Simulation summary

With DFT (r2SCAN), we obtain for an In atom (bonded to 5 O; 3.45 Å from the defect) at an O vacancy holding one H (charge +1; as H on metal; the missing O was bonded to 1 In and 2 Zn; nearest metals Zn at 1.8 Å, Zn at 1.9 Å, In at 2.4 Å, In at 3.4 Å and Zn at 3.5 Å) in In-Zn-O in the amorphous phase (In:Zn at. ratio 1:1) (remark: such values missed their lab check, which had only other elements; a learned potential made the glass) a ¹¹⁵In quadrupole coupling C_Q (eQV_zz/h) of -139 MHz and a quadrupole asymmetry parameter η of 0.66.